First-principles data

Calculations on a free-standing (010) film of 6 cation layers cut from non-polar orthorhombic (Pbcn) HfO2 (indexed on a 4.9 × 5.7 × 5.2 Å cell, with 2 H2O taken up on each face per 25 Å² cell) with LDA on r2SCAN+rVV10 geometries (remark: not checked against measurements) yield a parent-crystal ΔE vs. bulk monoclinic (P21/c) of 184.9 meV per cation.

Calculations on an unsupported (111) nanosheet comprising 5 cationic layers of c-ZrO2 (Fm-3m) (with 1 HF taken up on each face per 45 Å² cell) with r2SCAN+rVV10 (remark: not checked against measurements) yield a parent-crystal ΔE vs. bulk monoclinic (P21/c) of 138.1 meV per cation.